DFT results

r²SCAN+rVV10 gives wurtzite-type Zn$_{0.67}$Mg$_{0.33}$O substituted with sodium on 8.33% of the cation sites and compensating oxygen vacancies on 4.17% of the oxygen sites (cell relaxed to zero stress, single Zn$_{28}$Mg$_{16}$Na$_4$O$_{46}$ SQS, lowest-energy polarization inversion path found with no imposed uniformity, 48 f.u.) a volume per cation at the transition state of 23.19 Å^3, a c/a ratio at the transition state of 1.354 and a calculated bandgap (at the transition state) of 1.59 eV. r²SCAN+rVV10 gives wurtzite AlN with Be on 12.5% of the cation sites and Ge on 12.5% of the cation sites (stress-free, one quasi-random Al36Be6Ge6N48 cell, lowest unconstrained path found for polarization reversal in 48 formula units) a volume per cation at the transition state of 20.66 Å^3, a c/a ratio at the transition state of 1.621 and a calculated bandgap (at the transition state) of 3.22 eV. r²SCAN+rVV10 gives strontium-doped tetragonal Hf$_{0.5}$Zr$_{0.5}$O$_2$ (P42/nmc), 3.12% of cation sites, with O vacancies on 1.56% (compensating) plus 1.56% (uncompensated) of O sites (stress-free, Zr$_{16}$Hf$_{15}$SrO$_{62}$ SQS supercell, one configuration) (remark: the tetragonal cell is distorted, and is tetragonal only on average) a volume per cation of 33.49 Å^3. r²SCAN+rVV10 predicts that monoclinic HfO$_2$, space group P21/c, doped with magnesium (6.25% of cation sites) and containing 3.12% compensating oxygen vacancies (on a (111) polar-phase template at -2% epitaxial strain, in its own energetically favored orientation, one Hf$_{30}$Mg$_2$O$_{62}$ quasirandom configuration) (remark: the monoclinic phase is strongly distorted) has a volume per cation of 33.83 Å^3 and a half the trace of the in-plane stress tensor (tensile positive) of -1.9 GPa. r²SCAN+rVV10 gives polar o-phase ZrO$_2$ (Pca2_1) doped with Sr on 3.12% of cation sites, with 1.56% of the O sites vacant for charge compensation and a further 3.12% vacant uncompensated (zero external stress, single Zr$_{31}$SrO$_{61}$ SQS cell, concerted ferroelectric switching via tetragonal geometry) a volume per cation at the transition state of 34.12 Å^3 and a calculated bandgap (at the transition state) of 1.42 eV. r²SCAN+rVV10 predicts that zinc blende ZnO with Na on 16.7% of the cation sites and Ga on 16.7% of the cation sites (stress-free, one quasi-random Zn32Na8Ga8O48 cell) has a volume per cation of 24.20 Å^3. r²SCAN+rVV10 gives polar orthorhombic (Pca21) Hf$_{0.5}$Zr$_{0.5}$O$_2$ with Al on 6.25% of the cation sites and W on 3.12% of the cation sites (zero external stress, single Zr$_{15}$Hf$_{14}$Al$_2$WO$_{64}$ SQS cell, concerted ferroelectric switching via tetragonal geometry) (remark: the tetragonal structure is distorted) a volume per cation at the transition state of 33.50 Å^3 and a calculated bandgap (at the transition state) of 3.13 eV. r²SCAN+rVV10 gives polar orthorhombic (Pca21) ZrO2 with Al on 6.25% of the cation sites and W on 3.12% of the cation sites (stress-free, one quasi-random Zr29Al2WO64 cell, uniform polarization reversal with the polar and spacer layers swapping roles) a volume per cation at the transition state of 33.83 Å^3 and a calculated bandgap (at the transition state) of 3.06 eV. r²SCAN+rVV10 gives orthorhombic antipolar HfO$_2$ (space group No. 61, Pbca) containing yttrium on 6.25% and vanadium on 6.25% of its cation sites (stress-free, Hf$_{28}$Y$_2$V$_2$O$_{64}$ SQS supercell, one configuration) a volume per cation of 32.81 Å^3. r²SCAN+rVV10 predicts that antipolar orthorhombic (Pbca) Hf$_{0.5}$Zr$_{0.5}$O$_2$ doped with 3.12 cat.% Sr, charge-compensated by oxygen vacancies on 1.56% of the O sites (on a (001) polar-phase template at -3% epitaxial strain, in its own energetically favored orientation, one Zr$_{16}$Hf$_{15}$SrO$_{63}$ quasirandom configuration) has a volume per cation of 33.11 Å^3 and a half the trace of the in-plane stress tensor (tensile positive) of -3.9 GPa. r²SCAN+rVV10 predicts that Hf$_{0.5}$Zr$_{0.5}$O$_2$:Er (Pca2₁, 6.25% cation-site substitution, 1.56% of O sites vacant for charge balance) (0% biaxially strained (111) film, disorder represented by a single Hf$_{15}$Zr$_{15}$Er$_2$O$_{63}$ SQS, concerted polarization flip, polar and spacer layers exchanging roles) (remark: 4f levels left out) has a volume per cation at the transition state of 33.75 Å^3 and a calculated bandgap (at the transition state) of 4.11 eV. r²SCAN+rVV10 predicts that polar orthorhombic (Pca21) ZrO$_2$ with La on 6.25% of the cation sites and Ta on 6.25% of the cation sites (-2% biaxially strained (001) film, disorder represented by a single Zr$_{28}$La$_2$Ta$_2$O$_{64}$ SQS, concerted polarization flip via Pbcm as the oxygens pass between cations from one side of their plane to the other) has a volume per cation at the transition state of 33.36 Å^3 and a calculated bandgap (at the transition state) of 4.03 eV. r²SCAN+rVV10 gives polar orthorhombic (Pca21) ZrO2 with Ce on 12.5% of the cation sites ((111) film at +2% biaxial strain, one quasi-random Zr28Ce4O64 cell, lowest unconstrained path found for polarization reversal in 32 formula units) a volume per cation at the transition state of 35.41 Å^3 and a calculated bandgap (at the transition state) of 2.41 eV. r²SCAN+rVV10 gives zinc and zirconium co-doped GaN, hexagonal BN-like polymorph with planarity enforced, 16.7% and 16.7% of cation sites respectively (in-plane lattice fixed to that of wurtzite (0001) at +2% biaxial strain, one Ga$_{32}$Zn$_8$Zr$_8$N$_{48}$ special quasirandom structure) a volume per cation of 23.26 Å^3, an axial ratio c/a of 1.452 and a half the trace of the in-plane stress tensor (tensile positive) of -7.1 GPa. r²SCAN+rVV10 predicts that zinc and tin co-doped AlN, hexagonal BN-like polymorph with planarity enforced, 4.17% and 4.17% of cation sites respectively (stress-free, Al$_{44}$Zn$_2$Sn$_2$N$_{48}$ SQS supercell, one configuration) has a volume per cation of 19.93 Å^3 and an axial ratio c/a of 1.271. r²SCAN+rVV10 predicts that wurtzite-type ZnO substituted with lithium on 8.33% of the cation sites and compensating oxygen vacancies on 4.17% of the oxygen sites (fully relaxed, one Zn$_{44}$Li$_4$O$_{46}$ SQS, uniform switching through the layered hexagonal (P6_3/mmc) structure) has a volume per cation at the transition state of 22.44 Å^3, a c/a ratio at the transition state of 1.325 and a calculated bandgap (at the transition state) of 1.20 eV.